Simulation summary

| crystal | space group | system | method | remark | result |
|---|---|---|---|---|---|
| amorphous In-Ga-Zn oxide (In:Ga:Zn = 5:1:3) | - | In atom (bonded to 5 O and 2 H; to 5 O without the defect; 2.26 Å from the defect) at an O vacancy holding two H (charge 0; as two H on metals; the missing O was bonded to 3 In and 1 Ga; nearest metals Ga at 1.9 Å, In at 2.3 Å, In at 2.3 Å, In at 2.4 Å and In at 3.5 Å) | r²SCAN | not checked against measurements; a learned potential made the glass; with the core hole its sign may differ | initial-state In 1s binding energy relative to the average for indium in the defect-free film 0.57 eV; defect-induced initial-state shift in the In 1s binding energy of the same atom 0.41 eV |
| (10-10) slab in vacuum with 6 cation layers cleaved from bulk wurtzite GaN (space group P6_3mc) | - | 2×1 cell, with 1 H2O taken up on each face per 33 Å² cell | r²SCAN on r²SCAN+rVV10 geometries | not checked against measurements; sensitive to the arrangement of H | magnitude of the vacuum potential step across the slab 0.00 eV |
| gas-phase reaction CoCp(CO)2 + Si(OH)(NH2)3 → Co(OSi(NH2)3)(CO)2 + CpH | - | second reactant: a molecular model of a silanol on nitride; surface modeled: silicon nitride | ωB97M-V//ωB97X-D3(BJ) | not checked against measurements; the new group bends back onto the metal, which a surface may not allow; a ground state's spin is unsure | enthalpy of reaction at 298 K 69.3 kJ mol⁻¹; Gibbs free energy of reaction at 100 °C and 1 bar 63.8 kJ mol⁻¹; Gibbs free energy of reaction at 200 °C and 1 bar 63.2 kJ mol⁻¹; Gibbs free energy of reaction at 300 °C and 1 bar 62.9 kJ mol⁻¹; Gibbs free energy of reaction at 400 °C and 1 bar 62.7 kJ mol⁻¹ |
| D019 Al3Y | P63/mmc | (0001) top surface, current in that plane and perpendicular to [11-20], single crystal with fully diffuse surfaces | r²SCAN + a Boltzmann size-effect model | not checked against measurements; its bulk resistivity comes from a calculation that missed its lab check | film resistivity ρ at t = 5 nm, T = 295 K 53.0 uOhm cm; film resistivity ρ at t = 10 nm, T = 295 K 37.9 uOhm cm; film resistivity ρ at t = 20 nm, T = 295 K 29.9 uOhm cm |
| TaCl5 on unpassivated, bare Ir(111) | - | coverage 0.98 per nm², intact | r²SCAN+rVV10 | - | surface distortion energy 0.37 eV; ΔE_def of the adsorbate 3.31 eV; interaction energy of the deformed adsorbate and surface -6.52 eV; dispersion component of the adsorption energy from the nonlocal correlation functional -1.01 eV; ΔZPE of adsorption 0.03 eV; highest harmonic ν̃ of the adsorbate 355 cm^-1 |
| formation of the F⁺ fragment ion from gaseous ZrHF3⁺ by neutral loss of ZrHF2 | - | - | ωB97M-V//ωB97X-D3(BJ) | not checked against measurements | fragmentation energy at 0 K 13.46 eV |
| the reaction CH3CH2CH2CH2* → CH3CH2CHCH2* + H* on Ru(10-11) | - | - | harmonic transition-state theory on RPBE//rev-vdW-DF2 | - | log10 of the forward rate constant in s⁻¹ at 200 °C 11.5; log10 of the forward rate constant in s⁻¹ at 300 °C 11.8; log10 of the forward rate constant in s⁻¹ at 400 °C 12.0; log10 of the backward rate constant in site⁻¹ s⁻¹ at 300 °C and unit coverages 8.6 |
| Si0.5Ge0.5(100)-p(2×2) (clean, asymmetric-dimer model) | - | surface Ge atom (bonded to H and 3 Si; 0.4 Å below the adsorbate-free surface's top heavy atom) beside reacted H2S (split into SH (on Si) and H (on Ge)), coverage 0.82 per nm² | PBEsol ΔSCF on r²SCAN+rVV10 geometries | its lab check passed, but had no case like this; one random arrangement of the alloy; a 3p hole stands in for the 3d one; other products may be lower | Ge 3d5/2 core-level binding energy (CLBE, from the surface's pre-adsorption vacuum level, aligned to one measured peak) 34.11 eV; Ge 3d5/2 relative binding energy (substrate line set to zero) 0.19 eV |
| a-InGaZnO4 (low density, 5.53 g/cc) | - | O atom (bonded to 1 In and 2 Ga; 3.80 Å from the defect) at an O vacancy holding one H (charge -1; as H on metal; the missing O was bonded to 3 In and 1 Zn; nearest metals In at 1.7 Å, Zn at 2.0 Å, In at 2.5 Å, In at 2.7 Å and In at 2.8 Å) | LAK on r²SCAN geometries | such values missed their lab check; a learned potential made the glass; it may ionize in a larger cell; metals trap two of the electrons, and in HSE06 such forms are almost never as stable as charge +1 | NQCC C_Q for ¹⁷O 5.46 MHz |
| 2H-WS2 (space group P63/mmc) doped with 2.3×10²¹ cm⁻³ niobium occupying 12.5% of the tungsten sites | - | bulk layered crystal, periodic array of neutral dopants, at the undoped r2SCAN+rVV10 lattice, no spin-orbit coupling | r²SCAN on r²SCAN+rVV10 geometries | not checked against measurements | EF depth below EV (undoped host in the RBA, same hole density p) 0.729 eV; D(EF) for rigid bands of the pure host at matched hole density 9.6e+21 per eV per cm³ |
| P substituting for one Nb atom in the first layer of the Nb(110) surface | - | - | r²SCAN+rVV10 on rescaled rev-vdW-DF2 geometries | the same calculation in rev-vdW-DF2 missed its lab check on pure metals | ΔE_sub (P from PH3(g) − 3/2 H2(g), Nb to Nb(s)) -2.25 eV; seg. energy (ref. like site at depth 4.6 Å, negative favors this site) -0.71 eV |
| Al(CH3CH(CH2)CH3)2F adsorbate on the (110) face of RhAl terminated by aluminum and rhodium | - | - | optB88-vdW//rev-vdW-DF2 | the same calculation in rev-vdW-DF2 missed its lab check | E_ads (negative if bound) -2.23 eV; E_form using solid Al and CH4, HF and H2 gases as references 1.30 eV |
| CF2C(O)CC(CF3)O/Cu(111) | - | - | rev-vdW-DF2 | this method missed its lab check | formation energy referenced to gas-phase H2O, CH4, HF and H2 10.72 eV |
| vacant O site near the boundary between non-crystalline HfO2 and non-crystalline In3GaZn2O8 | - | 2.9 Å into the amorphous In3GaZn2O8 from interface 1, at a site bonded to 2 Ga + 2 In, Fermi level at the VBM of amorphous In3GaZn2O8, against O2 molecules | HISS | one site in one model; a charge may be bound only by the small cell; not checked against measurements | E_f (q = +1) 1.03 eV |
| pair of neutral Co and Xe atoms in vacuum | - | lowest electronic state found, spin-unrestricted | scalar-relativistic Hartree-Fock | unlike r2SCAN's | excess of α over β electrons at an interatomic distance of 0.35 Å 3; excess of α over β electrons at an interatomic distance of 1.6 Å 3; excess of α over β electrons at an interatomic distance of 1.8 Å 3; excess of α over β electrons at an interatomic distance of 2 Å 3 |
| pristine anatase TiO2(101) | - | etch step PF3(g) → F (on 1 Ti) + PF2 (on 1 O and 1 Ti) (PF3 breaking its P-F bond), 1.16 nm² cell | RPBE//r²SCAN+rVV10 | not checked against measurements | reactant adsorption energy (negative if bound) 0.13 eV; ΔE (separated reactants → product) -0.14 eV |